Computed values

We ran r2SCAN+rVV10//rev-vdW-DF2 on the reaction Mo((CH3)3CN)2(N(CH3)2)2* → Mo(CH3C(CH2)(CH3)N)((CH3)3CN)(N(CH3)2)2* + H* on Mo(110) precovered with 4.6 NH per nm² (1.75 nm² cell) (remark: the same calculation in rev-vdW-DF2 missed its lab check on clean surfaces' barriers) and found that its activation barrier from the adsorbed reactant is 0.83 eV, its energy of the transition state relative to the gas-phase reactant is -3.14 eV and its energy of the transition state less that on the clean surface, both relative to the gas is 1.34 eV. When the reaction Ru(acac)2(CO)2* → Ru(CH3C(O)CHC(CH2)O)(acac)(CO)2* + H* on Ru(10-15) (acac: acetylacetonate) is calculated with RPBE//rev-vdW-DF2 (remark: the reactant is unbound in this method, so this means little), the activation barrier from the adsorbed reactant is 0.51 eV. When the reaction NH2* → NH* + H* on Al/Co-terminated CoAl(110) is calculated with optB88-vdW//rev-vdW-DF2 (remark: the same calculation in rev-vdW-DF2 missed its lab check), the activation barrier from the adsorbed reactant is 0.57 eV. When the elementary step NH2N* + * → NHN* + H* on Rh(111) is calculated with RPBE//rev-vdW-DF2, the activation barrier from the adsorbed reactant is 1.41 eV. When the reaction Mo(N(CH3)2)4* → Mo(CH3NCH2)(N(CH3)2)3* + H* on Si-terminated tetragonal MoSi2(112) precovered with 15.7 Si per nm² (1.65 nm² cell) is calculated with optB88-vdW//rev-vdW-DF2 (remark: the same calculation in rev-vdW-DF2 missed its lab check on clean surfaces' barriers; the surface itself rearranges; the layer rearranges into a lower form than its reference; an adsorbed state may be short-lived; the barrier may be too high, as the path starts above the reactants' lowest state; the search may have missed a lower arrangement of the layer; the layer is metastable), the activation barrier from the adsorbed reactant is 1.54 eV. When the reaction Ir(MeCp)* → Ir(cyclo[C(CH2)CHCHCHCH])* + H* on Ir(111) is calculated with r2SCAN+rVV10//rev-vdW-DF2 (remark: the same calculation in rev-vdW-DF2 missed its lab check; the barrier may be too low, as DFT didn't follow the whole path), the activation barrier from the adsorbed reactant is 1.03 eV. We ran optB88-vdW//rev-vdW-DF2 on the reaction Ti(NH3)CpCl2* → TiCpCl2* + NH3* on N/Ti-terminated TiN(100) (remark: the same calculation in rev-vdW-DF2 missed its lab check) and found that its activation barrier from the adsorbed reactant is 0.05 eV. When SiI2(ads) → SiI(ads) + I(ads) on Si-terminated C54-phase TiSi2(111) is calculated with optB88-vdW//rev-vdW-DF2 (remark: the same calculation in rev-vdW-DF2 missed its lab check), the activation barrier from the adsorbed reactant is 0.40 eV and the energy of the transition state relative to the gas-phase reactant is -1.78 eV.